Calculated properties

Compound	Space group	Theory	Result
MnNiCu2	I-4m2	MACE-MPA-0 (machine-learned potential)	modulus of rigidity (Hill average) 63.41 GPa; isotropic Young's modulus in the Voigt–Reuss–Hill (VRH) scheme 165.9 GPa; second-order elastic constant C11 183.0 GPa; second-order elastic constant C12 118.2 GPa; second-order elastic constant C13 124.0 GPa; second-order elastic constant C33 200.2 GPa
GaAl2NP2	P3m1	PET-OMAD-S (machine-learned potential)	modulus of rigidity (Hill average) 46.89 GPa; isotropic Young's modulus in the Voigt–Reuss–Hill (VRH) scheme 121.7 GPa; second-order elastic constant C11 161.9 GPa; second-order elastic constant C12 65.49 GPa; second-order elastic constant C13 59.29 GPa; second-order elastic constant C33 218.3 GPa
Mg3Cu3In	R-3m	PET-OMat-S (machine-learned potential)	modulus of rigidity (Hill average) 30.52 GPa; isotropic Young's modulus in the Voigt–Reuss–Hill (VRH) scheme 78.19 GPa; second-order elastic constant C11 111.0 GPa; second-order elastic constant C12 43.54 GPa; second-order elastic constant C13 28.14 GPa; second-order elastic constant C33 114.7 GPa
LiZrPdAl	F-43m	PET-MAD-S 1.6+D3(BJ) (machine-learned potential)	modulus of rigidity (Hill average) 61.57 GPa; isotropic Young's modulus in the Voigt–Reuss–Hill (VRH) scheme 157.1 GPa; second-order elastic constant C11 169.4 GPa; second-order elastic constant C12 90.64 GPa; second-order elastic constant C44 83.10 GPa; Poisson's ratio (Voigt–Reuss–Hill average) 0.276
B3AlP3As	Pmm2	PET-OMat-S (machine-learned potential)	modulus of rigidity (Hill average) 85.34 GPa; isotropic Young's modulus in the Voigt–Reuss–Hill (VRH) scheme 206.9 GPa; Poisson's ratio (Voigt–Reuss–Hill average) 0.212; Vickers hardness predicted by an empirical model 12.89 GPa; aggregate compressional wave velocity VP 8.402 km/s; isotropic aggregate VS 5.077 km/s
InAlSb2	Pmm2	r2SCAN	modulus of rigidity (Hill average) 27.11 GPa; isotropic Young's modulus in the Voigt–Reuss–Hill (VRH) scheme 68.85 GPa; Poisson's ratio (Voigt–Reuss–Hill average) 0.270; Vickers hardness predicted by an empirical model 4.093 GPa; aggregate compressional wave velocity VP 4.163 km/s
K2LiIrCl6	I4/m	PBEsol	modulus of rigidity (Hill average) 9.75 GPa; isotropic Young's modulus in the Voigt–Reuss–Hill (VRH) scheme 26.14 GPa; second-order elastic constant C11 46.68 GPa; second-order elastic constant C12 18.32 GPa; second-order elastic constant C13 20.90 GPa
Hf4CN3	Pmmm	PET-OMAD-S (machine-learned potential)	modulus of rigidity (Hill average) 167.4 GPa; isotropic Young's modulus in the Voigt–Reuss–Hill (VRH) scheme 412.9 GPa; Poisson's ratio (Voigt–Reuss–Hill average) 0.233; aggregate compressional wave velocity VP 5.911 km/s; isotropic aggregate VS 3.487 km/s; Debye temperature (elastic) 508.5 K
Co2GaAl	Fm-3m	PET-OMAD-S (machine-learned potential)	modulus of rigidity (Hill average) 88.87 GPa; isotropic Young's modulus in the Voigt–Reuss–Hill (VRH) scheme 229.3 GPa; second-order elastic constant C11 247.4 GPa; second-order elastic constant C12 149.2 GPa; second-order elastic constant C44 132.2 GPa; Poisson's ratio (Voigt–Reuss–Hill average) 0.290
KHfF5	Immm	BLYP+U	modulus of rigidity (Hill average) 12.07 GPa; isotropic Young's modulus in the Voigt–Reuss–Hill (VRH) scheme 31.30 GPa; Poisson's ratio (Voigt–Reuss–Hill average) 0.296; aggregate compressional wave velocity VP 3.474 km/s; isotropic aggregate VS 1.870 km/s
BaAgSi3	I4mm	SevenNet-0 (machine-learned potential)	modulus of rigidity (Hill average) 12.98 GPa; isotropic Young's modulus in the Voigt–Reuss–Hill (VRH) scheme 36.53 GPa; second-order elastic constant C11 77.60 GPa; second-order elastic constant C12 54.05 GPa; second-order elastic constant C13 59.15 GPa; second-order elastic constant C33 95.06 GPa
Ba2Cd2As2O	I4/mmm	MACE-MPA-0 (machine-learned potential)	modulus of rigidity (Hill average) 20.52 GPa; isotropic Young's modulus in the Voigt–Reuss–Hill (VRH) scheme 53.53 GPa; second-order elastic constant C11 74.94 GPa; second-order elastic constant C12 50.93 GPa; second-order elastic constant C13 22.16 GPa; second-order elastic constant C33 75.11 GPa
InAl3PSb3	R3m	PET-MAD-S 1.6 (machine-learned potential)	modulus of rigidity (Hill average) 26.80 GPa; isotropic Young's modulus in the Voigt–Reuss–Hill (VRH) scheme 68.85 GPa; second-order elastic constant C11 94.95 GPa; second-order elastic constant C12 35.19 GPa; second-order elastic constant C13 29.04 GPa; second-order elastic constant C33 103.3 GPa
InSnSb	P6_3mc	HSE06	modulus of rigidity (Hill average) 21.75 GPa; isotropic Young's modulus in the Voigt–Reuss–Hill (VRH) scheme 54.60 GPa; second-order elastic constant C11 62.80 GPa; second-order elastic constant C12 30.10 GPa; second-order elastic constant C13 23.19 GPa; second-order elastic constant C33 57.45 GPa
Ba2Ac2O4IBr	Amm2	PBEsol	modulus of rigidity (Hill average) 16.85 GPa; isotropic Young's modulus in the Voigt–Reuss–Hill (VRH) scheme 43.50 GPa; highest Γ-point phonon frequency of the simulation cell 537.0 cm^-1; mixing energy relative to BaAcO2I and BaAcO2Br in the I4mm structure 3.035 meV/atom; Poisson's ratio (Voigt–Reuss–Hill average) 0.290; aggregate compressional wave velocity VP 2.958 km/s
CaZn2Al2	P4/nmm	PET-OMat-S (machine-learned potential)	modulus of rigidity (Hill average) 24.54 GPa; isotropic Young's modulus in the Voigt–Reuss–Hill (VRH) scheme 64.40 GPa; second-order elastic constant C11 81.19 GPa; second-order elastic constant C12 33.08 GPa; second-order elastic constant C13 51.66 GPa; second-order elastic constant C33 86.82 GPa